Calculated properties

1. clean Pd(111), surface Pd atom (bonded to 9 Pd, and to Cl and Mo of the adsorbate; 0.1 Å above the adsorbate-free surface's top heavy atom) beside the adsorbed product of the step MoO2Cl2 → MoO2Cl* + Cl*, coverage 0.95 per nm²: RPBE ΔSCF on r2SCAN+rVV10 geometries (remark: its lab check passed, but had no case like this; the product may have lower forms) core-level Pd 3d5/2 binding energy (from the Fermi level, calibrated to one measured line) 335.22 eV, core-level Pd 3d5/2 binding-energy shift (relative to the substrate's own line) 0.13 eV